Computed values

r²SCAN+U predicts that K3CdMn2F9 (space group P-3m1) has an in-plane (ab) electron effective mass of 0.54 m_e and an electron mass parallel to the c-axis of 0.58 m_e. r²SCAN+U predicts that BiFe2CmO6 (space group No. 26) has a cell volume per atom of 11.9 Å^3/atom.